DFT results

rock-salt MgO, Mg monovacancy complexed with a substitutional Sc impurity at the Mg site (V(Mg)–Sc(Mg)), in its lowest form at each charge / DD-r²SCAN (remark: the supercell may bias an open shell's anisotropy; not checked against measurements) / lowest (most negative or least positive) strain derivative of the formation energy among defect orientations, (001) biaxial tension, charge state +1, Fermi level at the valence band maximum: -111 meV/% / largest (most positive) strain derivative of the formation energy among defect orientations, (001) biaxial tension, charge state +1, Fermi level at the valence band maximum: -79 meV/% / strain sensitivity of the defect formation energy under [110] uniaxial tensile stress, signed minimum over orientations (q = +1, Fermi level at VBM): -52 meV/% / upper limit over orientations of the formation energy vs. tensile strain slope, uniaxial stress along [110], charge +1, Fermi energy at the valence band edge: -25 meV/%
rutile GeO2 [P42/mnm], Ga on Ge's site next to Si on Ge's site, in its lowest form at each charge / HSE06 (remark: the supercell may bias an open shell's anisotropy; not checked against measurements) / dE_f/dε for biaxial strain in the (001) plane, tension positive, q = 0: 5 meV/% / strain derivative of the defect formation energy under uniaxial tension along [100], charge state 0: 1 meV/%
θ-Al2O3 [C2/m], Mg on Al's site next to Mg on Al's site, in its lowest form at each charge / r²SCAN (remark: the supercell may bias an open shell's anisotropy; not checked against measurements) / change in formation energy per unit tensile biaxial strain in the (001) plane for charge state +1 with the Fermi level at the valence band maximum: -250 meV/% / strain derivative of the defect formation energy under uniaxial tension along [100], charge state +1, Fermi level at the VBM: -67 meV/%
alpha-quartz SiO2 [P3221], Mg on Si's site next to interstitial F, in its lowest form at each charge / DD-r²SCAN (remark: the supercell may bias an open shell's anisotropy; not checked against measurements) / change in formation energy per unit tensile biaxial strain in the (001) plane for charge state -2 with the Fermi level at the valence band maximum: -99 meV/% / strain sensitivity of the defect formation energy under [100] uniaxial tensile stress, signed minimum over orientations (q = -2, Fermi level at VBM): -80 meV/% / upper limit over orientations of the formation energy vs. tensile strain slope, uniaxial stress along [100], charge -2, Fermi energy at the valence band edge: -21 meV/%